Calculated properties

| crystal | symmetry | system | theory | result |
|---|---|---|---|---|
| V12MnAl3 | Pmmm | neutral V vacancy (site 1 of 5), 32-atom cell, from the pure elements | DFT-r2SCAN | E_f 3.22 eV |
| Ti2CoAl | #160 | (11-20) surface, 8.5-Å-thick slab | DFT-PBEsol | magnetic moment per atom 0.07 μB/atom |